| formula | symmetry | system | theory | remark | result |
|---|---|---|---|---|---|
| C1 In1 Ti1 V1 | P63mc | - | DFT (PBEsol) | - | bulk modulus 139 GPa |
| alpha-Mg2V2O7 | P21/c | - | DFT (r2SCAN) | - | energy of a vacancy of O in a face 3.86 eV |
| La2 Lu3 Mo1 Sb2 Y1 | Pmm2 | - | DFT (r2SCAN) | - | largest atomic moment 0.24 μB; magnetisation 0.08 T; size of the spin polarisation at Fermi level 9 % |
| Ge34 Sb5 | P-1 | - | r²SCAN+rVV10 | - | shear modulus 40 GPa; Young's modulus 98 GPa |
| As2 In3 | P-3m1 | - | r²SCAN+rVV10 | - | bulk modulus 36 GPa |
| As1 B3 P2 | P3m1 | - | the study of doping limits (r²SCAN+rVV10, against HSE06's band edges) | - | p-type doping limit above the valence-band top -1.41 eV; n-type doping limit below the conduction-band bottom -0.04 eV |
| cubic perovskite KTaO3 | - | neutral V_Ta | DFT (r2SCAN) | - | change of the net moment by a vacancy 1 μB |
| Pt2 Sr5 Zn5(20-1) surface | C2/m | - | DFT (r2SCAN) | - | work function 2.71 eV |
| La7Sc | Cmmm | - | DFT (r2SCAN) | - | density 5.86 g/cm³; cohesive energy 3.91 eV/atom; states at Fermi level 1.30 per eV per atom |
| Al1 C7 N1 Si7(010) surface | Pmn21 | - | HSE06, as a correction to r²SCAN+rVV10 | from the mean of two faces 0.3 eV apart; about 0.3 eV less on a face of like energy | ionisation energy by HSE06 6.03 eV; electron affinity by HSE06 2.75 eV |
| hexagonal antiperovskite Ba3SbN(21-30) surface | - | - | DFT (r2SCAN) | perhaps lowered by a distortion | surface energy 0.55 J/m² |
| PdReN2 | P63/mmc | (10-13) surface | DFT (r2SCAN) | - | work function 4.97 eV |